tetragonal PbSi4C5 in I-4, tetragonal / PET-OMAD-S (machine-learned potential) / bulk modulus: 188 GPa
NbNiCu2 in Pmmn / PBEsol / bulk modulus: 197 GPa